First-principles data

stishovite (SiO₂) by r2SCAN+rVV10 => effective mass of electrons 0.44 m0; vs experiment: SiO2 (amorphous): electron mass 0.5 m_e (film, tunnelling effective mass, thermally grown thin oxide, Fowler-Nordheim tunnelling)
CdZn5Se4TeS [P3] by MGGAC => effective mass of electrons 0.18 m0
BaSrMgSi₂O₇ [P2₁] by DFT-PBEsol => effective mass of electrons 0.44 m0
K5H4F [Immm] by r2SCAN+rVV10 => effective mass of electrons 0.66 m0